DFT results

Ge(111), with one H on each top Ge atom, etch step (*Ge)3Ge(OH) + H2O(g) → (*Ge)2Ge(OH)2 + *GeH (H2O breaking the Ge-Ge back bond), 1.25 nm² cell by rev-vdW-DF2//r2SCAN+rVV10 (remark: r2SCAN+rVV10 missed its lab check on barriers) → E_act (adsorbed reactants → TS) 2.08 eV, barrier height relative to the separated reactants 1.70 eV, reverse activation energy 1.02 eV